{"formula": "CdGe3I8", "sg": "R-3m", "xc": "r²SCAN+rVV10", "ΔHf [eV per atom]": -0.68}
{"formula": "tetragonal Ga2NiV", "sg": "P4/mmm", "xc": "PET-OMat-S (machine-learned potential)", "average volume per atom [Å³/atom]": 13.2}
{"formula": "tetragonal Ir2LaBaGe2", "sg": "P4mm", "xc": "HSE06 hybrid DFT", "remark": "doubtful: it relaxed to a cell whose proportions differ from the given one's by over 8%", "ΔHf [eV per atom]": -0.79}
{"formula": "rhombohedral GaN", "sg": "R3m", "case": "on the lattice of AlN", "xc": "HSE06 hybrid DFT", "theoretical Eg (direct) [eV]": 3.720, "measured": "unstrained GaN (2H, P63mc): band gap = 3.4 eV"}
{"formula": "tetragonal Mn3Nb2Sc", "sg": "P4/mmm", "xc": "GGA-PBEsol", "wavenumber of the lowest-lying optical phonon at the Brillouin zone centre (negative if imaginary) [cm⁻¹]": 84.48}
{"formula": "MgCd2Hg2Se5", "sg": "I-4m2", "case": "-2.4% uniaxial strain along [110]", "xc": "vdW-DF", "average volume per atom [Å³/atom]": 31.6}
{"formula": "triclinic CdZn3Be2Se2S2Te2", "sg": "P1", "xc": "HSE06 hybrid DFT", "average volume per atom [Å³/atom]": 22.4}
{"formula": "trigonal PtZrSe3Te", "sg": "P3m1", "xc": "r²SCAN+rVV10", "remark": "without LO-TO splitting", "highest optical phonon frequency at Γ [cm⁻¹]": 254}